Simulation summary

KNa2Au3P2 (R-3m), point defect As_P, 1 in 16 / optB86b-vdW (remark: doubtful: it includes the strain energy of another functional's geometry) / substitutional energy 0.06 eV
Mg12RhIn3 (P4/mmm), point defect Pb_In (site 2 of 2), 1 in 6 / DFT-PBEsol / substitutional energy 0.01 eV